First-principles data

According to HSE06, Ca2MnTeO6 [Fm-3m] (remark: not the ground state) has a lowest optical phonon at the zone centre (negative if imaginary) of -227.3 cm⁻¹.

At the PET-OMAD-S (machine-learned potential) level, ordered Ta1.5Nb0.5MoC3 [P3m1] shows a lowest optical phonon at the zone centre (negative if imaginary) of 69.43 cm⁻¹.

According to HSE06, BaLaS2F [P4/nmm] (+1% biaxial strain in the (100) plane, other dimensions held) has a lowest optical phonon at the zone centre (negative if imaginary) of 16.64 cm⁻¹.

At the PET-MAD-S 1.6 (machine-learned potential) level, Ba2LaZrO6 [C2/m] shows a lowest optical phonon at the zone centre (negative if imaginary) of 64.40 cm⁻¹.

At the r²SCAN level, BaSr3Zn2 [P4mm] (+2% uniaxial strain along [001], other dimensions held) shows a lowest optical phonon at the zone centre (negative if imaginary) of 28.05 cm⁻¹.

At the LDA level, Zn2SnSe4 [I-4] shows a lowest optical phonon at the zone centre (negative if imaginary) of 70.53 cm⁻¹.

According to HSE06, CaMgPd2O6 [Amm2] has a lowest optical phonon at the zone centre (negative if imaginary) of 126.5 cm⁻¹.

According to PET-OMAD-S (machine-learned potential), Sr3Al [P4/mmm] has a lowest optical phonon at the zone centre (negative if imaginary) of 56.52 cm⁻¹.